Calculated properties

1. rhombohedral perovskite BiAlO3, +2.4% uniaxial strain along [0001]: DFT-PBEsol effective mass of electrons 0.40 m0
2. Na2Si2O5 [Ccc2, No. 37]: DFT-r2SCAN (remark: doubtful: it includes the strain energy of another functional's geometry) formation energy per atom -2.7 eV atom⁻¹; vs lab value: Na2Si2O5 (phase not stated): formation enthalpy = -2470.1 kJ/mol (298.15 K, solution calorimetry)
3. TaS2, two-dimensional (2D) nanosheet, -0.75% biaxial strain in its plane: PET-MAD-S 1.6 (machine-learned potential) strain energy per atom 1.398 meV atom⁻¹, mean normal membrane stress (tension positive) -0.937 N/m
4. InAl2As3 [P3m1]: DFT (LDA) cell volume per atom 24 Å³/atom